Computed values

| Compound | Case | Theory | Remark | Shift of the onset of the O K-edge absorption (relative to the same atom without the defect) [eV] | Shift of the centroid of the O K-edge absorption (relative to the same atom without the defect) [eV] |
|---|---|---|---|---|---|
| low-density a-InGaZnO4 model with ρ = 5.24 g·cm⁻³ | O atom (neighbours Ga at 1.79 Å (which has 4 O), Ga at 1.79 Å (4 O); 2.98 Å from the defect) at an O vacancy (charge +2; the missing O was bonded to 2 In and 2 Zn; nearest metals Zn at 2.3 Å, Zn at 3.1 Å, In at 3.1 Å and In at 3.2 Å) | r²SCAN with a full core hole | such values missed their lab check; a learned potential made the glass | -0.98 | -0.49 |